Task: estimate the SOGGA result for ordered TiRhSb0.75As0.25 in P-43m.
Answer: median energy of the optical transitions 2.925 eV